DFT results

## LuCmO3 (R3c)
r2SCAN meta-GGA results
maximum local moment m_max: 6.36 Bohr magnetons
saturation magnetization: 0.00 T
E(lowest non-FM order) − E(FM): -8 meV per magnetic atom